Computed values

compound & symmetry & system & functional & remark & result \\
\hline
silicon carbodiimide nitride (Si2CN4) & Aea2 & Ca-on-Si substitution (Ca_Si) & DD-RSH-CAM & - & trap level E_t − E_v (0/+) 1.42 eV; donor ionization energy (0/+) 6.03 eV; acceptor ionization energy (−/0) 2.26 eV; trap depth E_c − E_t (−/0) 5.20 eV; trap level E_t − E_v (2−/−) 2.67 eV; trap depth E_c − E_t (2−/−) 4.79 eV \\
gallium zinc oxide (amorphous, 5 Ga per 1 Zn) & - & O atom (bonded to 3 Ga; 2.32 Å from the defect) at an O vacancy (charge +2; the missing O was bonded to 4 Ga; nearest metals Ga at 2.0 Å, Ga at 2.1 Å, Ga at 2.3 Å, Ga at 2.4 Å and Ga at 3.6 Å) & r2SCAN & such values missed their lab check; a learned potential made the glass & electric quadrupole coupling constant C_Q of the O-17 nucleus 6.59 MHz; η_Q 0.38 \\
rutile GeO2 & P42/mnm & Al on Ge's site next to Si on Ge's site, charge 0, spin 1/2, about Cs symmetry, nucleus: O with 3 Ge at 1.89 to 1.90 Å, 2.7 Å from the atom with the most spin, mean of 2 alike & PBEsol on HSE06 geometries & - & isotropic ¹⁷O hyperfine constant A_iso -0.70 MHz; anisotropic ¹⁷O hyperfine coupling constant b (A∥ = a + 2b) -4.50 MHz; C_Q(¹⁷O) 7.24 MHz; ∫(ρ↑ − ρ↓) dV over the atom's Voronoi cell 0.026 electrons \\
adsorbate-free Ru(0001) surface & - & ordered monolayer of the carboxylic acid C8H8O2 (R-COOH → RCOO* + ½ H2, R = benzyl), 3.97 molecules/nm², 2 per cell & rev-vdW-DF2 & not checked against measurements & ΔE_rxn per molecule (vs uncoated surface + gas, negative if favourable) -1.92 eV; ΔE_rxn per unit area (vs uncoated surface + gas, negative if exothermic) -7.6 eV/nm²; work function of the surface without the monolayer 5.34 eV \\
surface reaction Hf(NH3)F3(ads) → Hf(NH2)(HF)F2(ads) on HfN(100) with Hf/N termination & - & - & optB88-vdW//rev-vdW-DF2 & the same calculation in rev-vdW-DF2 missed its lab check & intrinsic activation energy of the surface step, from the adsorbed reactant 1.73 eV \\
zircon (ZrSiO4) & - & Ca-on-Zr substitution (Ca_Zr) & HSE06 & a further charge may be stable & q_max (stable charge states) 0.00 e; q_min (lowest stable charge state) -2 e \\
non-crystalline In–Ga–Zn oxide with [In]:[Ga]:[Zn] = 2:3:1 & - & In atom (with a share of the trapped electrons; neighbours O at 2.06, 2.14 and 2.15 Å; nearest metal In at 2.84 Å; 1.44 Å from the defect) at an O vacancy (charge 0; the missing O was bonded to 3 In; nearest metals In at 1.4 Å, In at 2.1 Å, In at 2.2 Å, Ga at 3.1 Å and Zn at 3.3 Å) & r2SCAN & such values missed their lab check, which had only other elements; a learned potential made the glass & C_Q (e²qQ/h) of ¹¹⁵In -195 MHz; η_Q 0.09 \\
HF2⁻-induced rupture of the Si–C bond of SiF3-C(SiH3)3 (a molecular model of SiC or SiCO) in aqueous media & - & microsolvated by 3 extra waters, 1 mol/L etchant, associative route & PBE0-D3(BJ)/SMD//B3LYP-D4 & this method missed its lab check; no saddle was found, so a constrained structure stands in for it & free energy of the Si–F bond-forming transition state TS1 relative to the isolated reactants at 25 °C 41.0 kJ mol⁻¹; Gibbs energy of the third transition state relative to the separated reactants (Si-C breaks, 25 °C) 85.3 kJ/mol \\
monoclinic hafnia & - & Al-on-Hf substitution complexed with a W-on-Hf substitution (Al_Hf–W_Hf), charge 0, spin 1/2, about C1 symmetry, nucleus: O with 1 W at 2.16 Å, 2 Hf at 2.16 to 2.37 Å, 1 Al at 2.18 Å and 1 O at 2.47 Å, 2.16 Å from the atom with the most spin & HSE06 & - & isotropic ¹⁷O hyperfine constant A_iso 0.55 MHz; anisotropic ¹⁷O hyperfine coupling constant b (A∥ = a + 2b) -3.97 MHz; C_Q(¹⁷O) 2.22 MHz; quadrupolar asymmetry parameter η_Q 0.86; ∫(ρ↑ − ρ↓) dV over the atom's Voronoi cell 0.022 electrons; PAW-sphere p spin population of the atom 0.004 electrons \\
thermal ALD of Pt on Pt(111) from Pt(CH3)3Cp, then chd & - & doses: 10 Pa for 2 s then 100 Pa for 10 s, with 5 s purges, chd: 1,3-cyclohexadiene & a mean-field microkinetic model on rev-vdW-DF2 (worse than guessing on published processes) & this model missed its lab check; the precursor already loosens a ligand as it lands; the model has no sink for the precursor's carbon, so any that stays limits growth; rests on which adsorbates are assumed to crowd each other; the precursor may go on decomposing, so the real window may end far lower; the film may be impure & T_min of the ALD window (scan range 50–400 °C) 75 °C \\
wurtzite beryllium oxide & P6_3mc & Se-on-O substitution (Se_O) & r²SCAN with HSE06 band edges & a further charge may be stable; the carriers may be the host's own; a charge may not be stable & q_max (stable charge states) 6 e \\
indium phosphide (InP) & - & B-on-In substitution complexed with H at an interstitial site (B_In–H_i), charge -1, atom: B with 1 H at 1.21 Å and 3 P at 2.05 Å, part of the defect & r²SCAN ΔSCF & such values missed their lab check, which had only other elements; one k-point can split like atoms by about 0.3 eV & B 1s core-level binding energy shift relative to substitutional B on the In site in charge state 0 -1.20 eV; initial-state B 1s binding-energy shift with respect to the B_In defect with charge 0 -1.37 eV; final-state component of the B 1s CLS (vs. B_In with q = 0) 0.17 eV \\